When ScFeSb (P63mc) (spins ferromagnetic) is calculated with DFT (PBEsol), the lattice parameter a is 4.328 Å, the unit-cell edge length c is 6.546 Å, the ρ is 6.960 g/cc and the ⟨dNN⟩ is 2.632 Å.